Relaxed structures from a DFT study of these cases, among others:
- the reaction HF(g) → HF(surface, split or whole) on initially bare Si(100), with buckled dimers (p(2×2)), after adsorbing 0.8 HF per nm²
- the removal of one surface atom as SiF(g) on initially bare Si(100), with buckled dimers (p(2×2)), after adsorbing 0.8 HF per nm²
- the removal of one surface atom as Si(g) on bare Si(100), with buckled dimers (p(2×2))
- the reaction HF(g) → HF(surface, split or whole) on initially bare Si(100), with buckled dimers (p(2×2)), after adsorbing 1.7 HF per nm²
- the removal of one surface atom as SiF(g) on initially bare Si(100), with buckled dimers (p(2×2)), after adsorbing 1.7 HF per nm²
- the removal of one surface atom as SiF2(g) on initially bare Si(100), with buckled dimers (p(2×2)), after adsorbing 1.7 HF per nm²
- the reaction HF(g) → HF(surface, split or whole) on initially bare Si(100), with buckled dimers (p(2×2)), after adsorbing 3.4 HF per nm²
- the removal of one surface atom as SiF(g) on initially bare Si(100), with buckled dimers (p(2×2)), after adsorbing 3.4 HF per nm²

They can include metastable forms and reference structures, such as a clean host or a free molecule. Learned potentials proposed many of the starting structures, and made any amorphous part.

The surface at one coverage (FH17Si56), relaxed in r2SCAN+rVV10 with the first 32 atoms held:
74
Lattice="10.8715 0 0 0 10.8715 0 0 0 29" pbc="T T F"
H 0.814 0.797 2.007
H 6.227 0.815 2
H 1.92 1.904 2.007
H 7.338 1.927 2
H 3.515 3.532 2.007
H 8.969 3.509 2
H 4.622 4.638 2.007
H 10.08 4.62 2
H 6.25 6.233 2.007
H 0.791 6.251 2
H 7.356 7.339 2.007
H 1.903 7.362 2
H 3.533 8.945 2
H 8.951 8.968 2.007
H 4.644 10.056 2
H 10.057 10.074 2.007
Si 0 0 2.929
Si 5.436 0 2.929
Si 2.718 2.718 2.929
Si 8.154 2.718 2.929
Si 0 5.436 2.929
Si 5.436 5.436 2.929
Si 2.718 8.154 2.929
Si 8.154 8.154 2.929
Si 4.077 1.359 4.287
Si 9.513 1.359 4.287
Si 1.359 4.077 4.287
Si 6.795 4.077 4.287
Si 4.077 6.795 4.287
Si 9.513 6.795 4.287
Si 1.359 9.513 4.287
Si 6.795 9.513 4.287
Si 2.675 0.043 5.639
Si 0.008 2.711 5.646
Si 5.425 2.729 5.648
Si 2.758 5.401 5.645
Si 8.108 5.481 5.642
Si 5.455 8.134 5.64
Si 10.861 8.164 5.647
Si 8.188 10.831 5.646
Si 6.805 1.336 6.92
Si 9.488 4.101 6.906
Si 1.382 6.784 6.919
Si 4.063 9.526 6.883
Si 1.341 1.377 7.093
Si 4.101 4.069 7.092
Si 6.78 6.809 7.107
Si 9.521 9.489 7.093
Si 8.153 2.719 8.238
Si 0.001 5.434 8.238
Si 2.761 8.139 8.222
Si 5.448 10.829 8.223
Si 10.857 0.005 8.487
Si 2.714 2.732 8.486
Si 5.434 5.435 8.517
Si 8.154 8.156 8.517
Si 4.13 1.264 9.709
Si 1.455 9.46 9.708
Si 9.367 1.357 9.767
Si 6.951 4.085 9.775
Si 1.363 4.221 9.769
Si 9.504 6.637 9.774
Si 3.963 6.837 9.761
Si 6.753 9.628 9.761
Si 6.199 2.006 10.49
Si 10.177 3.413 10.506
Si 0.71 7.393 10.493
Si 4.984 8.606 10.942
Si 3.285 10.305 10.937
Si 7.72 0.404 11.192
Si 8.604 4.985 11.229
Si 2.314 5.87 11.191
H 5.316 8.274 12.358
F 2.847 10.741 12.423

The surface at one coverage (F2H18Si56), relaxed in r2SCAN+rVV10 with the first 32 atoms held:
76
Lattice="10.8715 0 0 0 10.8715 0 0 0 29" pbc="T T F"
H 0.814 0.797 2.007
H 6.227 0.815 2
H 1.92 1.904 2.007
H 7.338 1.927 2
H 3.515 3.532 2.007
H 8.969 3.509 2
H 4.622 4.638 2.007
H 10.08 4.62 2
H 6.25 6.233 2.007
H 0.791 6.251 2
H 7.356 7.339 2.007
H 1.903 7.362 2
H 3.533 8.945 2
H 8.951 8.968 2.007
H 4.644 10.056 2
H 10.057 10.074 2.007
Si 0 0 2.929
Si 5.436 0 2.929
Si 2.718 2.718 2.929
Si 8.154 2.718 2.929
Si 0 5.436 2.929
Si 5.436 5.436 2.929
Si 2.718 8.154 2.929
Si 8.154 8.154 2.929
Si 4.077 1.359 4.287
Si 9.513 1.359 4.287
Si 1.359 4.077 4.287
Si 6.795 4.077 4.287
Si 4.077 6.795 4.287
Si 9.513 6.795 4.287
Si 1.359 9.513 4.287
Si 6.795 9.513 4.287
Si 8.134 0.021 5.643
Si 5.469 2.68 5.645
Si 10.835 2.747 5.641
Si 2.709 5.446 5.647
Si 8.163 5.425 5.647
Si 0.037 8.124 5.641
Si 5.402 8.192 5.645
Si 2.738 10.85 5.643
Si 1.341 1.355 6.904
Si 4.087 4.055 6.923
Si 6.784 6.817 6.922
Si 9.53 9.514 6.904
Si 6.796 1.344 7.099
Si 9.492 4.081 7.083
Si 1.38 6.791 7.082
Si 4.075 9.528 7.099
Si -0.001 -0.001 8.239
Si 2.727 2.676 8.226
Si 8.143 8.194 8.227
Si 5.435 5.436 8.252
Si 5.435 0.001 8.522
Si 8.141 2.724 8.497
Si 0 5.436 8.458
Si 2.729 8.148 8.497
Si 9.576 1.286 9.729
Si 1.408 3.988 9.707
Si 9.466 6.885 9.708
Si 1.296 9.586 9.73
Si 4.029 1.475 9.761
Si 6.642 4.065 9.784
Si 4.227 6.808 9.785
Si 6.842 9.399 9.76
Si 3.47 4.731 10.501
Si 7.401 6.143 10.497
Si 2.248 0.49 10.95
Si 0.528 2.175 10.931
Si 10.344 8.698 10.934
Si 8.624 10.383 10.95
Si 4.988 3.12 11.197
Si 5.885 7.753 11.195
H 2.58 0.126 12.357
F 0.117 2.612 12.424
F 10.752 8.262 12.428
H 8.292 10.745 12.358

The surface at one coverage (F4H20Si56), relaxed in r2SCAN+rVV10 with the first 32 atoms held:
80
Lattice="10.8715 0 0 0 10.8715 0 0 0 29" pbc="T T F"
H 0.814 0.797 2.007
H 6.227 0.815 2
H 1.92 1.904 2.007
H 7.338 1.927 2
H 3.515 3.532 2.007
H 8.969 3.509 2
H 4.622 4.638 2.007
H 10.08 4.62 2
H 6.25 6.233 2.007
H 0.791 6.251 2
H 7.356 7.339 2.007
H 1.903 7.362 2
H 3.533 8.945 2
H 8.951 8.968 2.007
H 4.644 10.056 2
H 10.057 10.074 2.007
Si 0 0 2.929
Si 5.436 0 2.929
Si 2.718 2.718 2.929
Si 8.154 2.718 2.929
Si 0 5.436 2.929
Si 5.436 5.436 2.929
Si 2.718 8.154 2.929
Si 8.154 8.154 2.929
Si 4.077 1.359 4.287
Si 9.513 1.359 4.287
Si 1.359 4.077 4.287
Si 6.795 4.077 4.287
Si 4.077 6.795 4.287
Si 9.513 6.795 4.287
Si 1.359 9.513 4.287
Si 6.795 9.513 4.287
Si 8.131 0.023 5.644
Si 5.457 2.697 5.644
Si 10.85 2.739 5.644
Si 8.177 5.413 5.644
Si 2.695 5.459 5.644
Si 0.021 8.133 5.644
Si 5.415 8.175 5.644
Si 2.741 10.849 5.644
Si 1.361 1.357 6.923
Si 4.075 4.079 6.923
Si 6.797 6.793 6.923
Si 9.511 9.515 6.923
Si 6.793 1.361 7.079
Si 9.515 4.075 7.079
Si 1.357 6.797 7.079
Si 4.079 9.511 7.079
Si 0 0.001 8.242
Si 2.718 2.718 8.242
Si 5.436 5.437 8.242
Si 8.154 8.154 8.242
Si 5.436 0 8.475
Si 8.154 2.718 8.476
Si 0 5.436 8.476
Si 2.718 8.154 8.476
Si 9.576 1.287 9.727
Si 4.004 1.422 9.726
Si 1.432 4.014 9.726
Si 6.731 4.15 9.726
Si 4.14 6.722 9.727
Si 9.44 6.858 9.726
Si 6.868 9.45 9.726
Si 1.296 9.586 9.726
Si 0.513 2.206 10.924
Si 4.923 3.231 10.924
Si 5.949 7.642 10.924
Si 10.359 8.667 10.924
Si 2.219 0.499 10.953
Si 3.216 4.937 10.953
Si 7.655 5.935 10.953
Si 8.652 10.373 10.953
H 2.582 0.136 12.352
F 0.104 2.615 12.426
F 5.333 2.822 12.425
H 2.854 5.3 12.352
H 8.018 5.572 12.352
F 5.54 8.052 12.426
F 10.769 8.258 12.425
H 8.289 10.736 12.352

The surface at one coverage (F6H22Si56), relaxed in r2SCAN+rVV10 with the first 32 atoms held:
84
Lattice="10.8715 0 0 0 10.8715 0 0 0 29" pbc="T T F"
H 0.814 0.797 2.007
H 6.227 0.815 2
H 1.92 1.904 2.007
H 7.338 1.927 2
H 3.515 3.532 2.007
H 8.969 3.509 2
H 4.622 4.638 2.007
H 10.08 4.62 2
H 6.25 6.233 2.007
H 0.791 6.251 2
H 7.356 7.339 2.007
H 1.903 7.362 2
H 3.533 8.945 2
H 8.951 8.968 2.007
H 4.644 10.056 2
H 10.057 10.074 2.007
Si 0 0 2.929
Si 5.436 0 2.929
Si 2.718 2.718 2.929
Si 8.154 2.718 2.929
Si 0 5.436 2.929
Si 5.436 5.436 2.929
Si 2.718 8.154 2.929
Si 8.154 8.154 2.929
Si 4.077 1.359 4.287
Si 9.513 1.359 4.287
Si 1.359 4.077 4.287
Si 6.795 4.077 4.287
Si 4.077 6.795 4.287
Si 9.513 6.795 4.287
Si 1.359 9.513 4.287
Si 6.795 9.513 4.287
Si 8.15 0.017 5.646
Si 5.439 2.701 5.645
Si 10.85 2.725 5.646
Si 2.705 5.438 5.642
Si 8.167 5.434 5.641
Si 0.021 8.148 5.648
Si 5.43 8.171 5.641
Si 2.721 10.855 5.646
Si 1.329 1.332 6.965
Si 6.795 1.357 7.039
Si 4.05 4.052 6.964
Si 9.508 4.08 7.037
Si 1.366 6.792 7.039
Si 6.816 6.82 6.958
Si 4.079 9.512 7.039
Si 9.542 9.543 6.968
Si 5.435 5.439 8.235
Si 2.663 2.677 8.3
Si 8.197 8.198 8.294
Si 10.865 0.009 8.377
Si 8.124 2.744 8.415
Si 0.01 5.427 8.411
Si 2.757 8.121 8.417
Si 5.44 10.866 8.418
Si 4.069 1.437 9.709
Si 9.529 1.394 9.746
Si 1.407 4.045 9.735
Si 6.712 4.149 9.711
Si 4.158 6.713 9.726
Si 9.443 6.798 9.706
Si 6.814 9.434 9.729
Si 1.364 9.51 9.724
Si 4.925 3.249 10.945
Si 3.228 4.93 10.941
Si 7.637 5.923 10.939
Si 7.99 0.142 10.999
Si 5.941 7.623 10.963
Si 0.115 7.987 10.997
Si 2.844 10.8 11.003
Si 10.724 2.913 11.08
F 6.886 1.191 11.508
H 9.73 3.941 11.501
F 1.158 6.906 11.56
F 3.885 9.79 11.685
F 2.115 0.629 12.234
H 0.417 2.301 12.303
H 8.01 5.558 12.335
F 10.376 8.621 12.316
H 5.248 2.929 12.359
H 2.923 5.253 12.36
H 5.613 7.954 12.374
F 8.587 10.45 12.357

The surface at one coverage (F8H24Si56), relaxed in r2SCAN+rVV10 with the first 32 atoms held:
88
Lattice="10.8715 0 0 0 10.8715 0 0 0 29" pbc="T T F"
H 0.814 0.797 2.007
H 6.227 0.815 2
H 1.92 1.904 2.007
H 7.338 1.927 2
H 3.515 3.532 2.007
H 8.969 3.509 2
H 4.622 4.638 2.007
H 10.08 4.62 2
H 6.25 6.233 2.007
H 0.791 6.251 2
H 7.356 7.339 2.007
H 1.903 7.362 2
H 3.533 8.945 2
H 8.951 8.968 2.007
H 4.644 10.056 2
H 10.057 10.074 2.007
Si 0 0 2.929
Si 5.436 0 2.929
Si 2.718 2.718 2.929
Si 8.154 2.718 2.929
Si 0 5.436 2.929
Si 5.436 5.436 2.929
Si 2.718 8.154 2.929
Si 8.154 8.154 2.929
Si 4.077 1.359 4.287
Si 9.513 1.359 4.287
Si 1.359 4.077 4.287
Si 6.795 4.077 4.287
Si 4.077 6.795 4.287
Si 9.513 6.795 4.287
Si 1.359 9.513 4.287
Si 6.795 9.513 4.287
Si 2.713 0.006 5.644
Si 8.134 0.021 5.643
Si 5.466 2.687 5.64
Si 10.867 2.724 5.649
Si 8.152 5.439 5.644
Si 2.695 5.456 5.644
Si 0.03 8.122 5.641
Si 5.429 8.16 5.645
Si 4.082 4.068 6.907
Si 9.52 9.507 6.907
Si 1.355 1.364 7
Si 9.509 4.086 7.013
Si 6.794 6.801 6.991
Si 4.067 9.518 7.006
Si 6.801 1.359 7.084
Si 1.359 6.787 7.088
Si 2.758 2.756 8.293
Si 5.404 5.397 8.274
Si 8.197 8.187 8.284
Si 10.84 10.826 8.287
Si 8.186 2.756 8.431
Si 10.829 5.412 8.443
Si 2.739 8.191 8.425
Si 5.402 10.845 8.419
Si 4.016 1.378 9.722
Si 9.605 1.355 9.7
Si 1.355 3.988 9.713
Si 6.775 4.156 9.721
Si 4.165 6.795 9.681
Si 9.457 6.846 9.742
Si 6.792 9.425 9.687
Si 1.314 9.553 9.731
H 8.793 0.589 10.671
H 2.123 4.794 10.689
H 3.364 6.022 10.655
H 7.552 10.233 10.666
Si 0.532 2.18 10.921
Si 5.944 7.641 10.91
Si 2.224 0.476 10.957
Si 5.398 2.767 11.006
Si 7.652 5.954 10.975
Si 10.809 8.218 11.081
H 9.938 9.102 11.906
F 6.32 1.882 11.96
F 4.488 3.668 11.962
H 0.769 7.378 11.986
H 2.584 0.126 12.36
H 7.98 5.609 12.383
Si 5.134 8.422 12.935
F 5.295 9.992 13.025
Si 10.772 2.693 13.081
F 9.601 3.756 13.1
F 3.582 8.136 13.06
F 10.25 1.412 13.839
F 1.085 3.296 13.928
F 5.835 7.799 14.2
